Simulation summary

| compound | symmetry | method | average electron effective mass [m_0] |
|---|---|---|---|
| Na2SiS3 | C2/m | SG4 | 0.72 |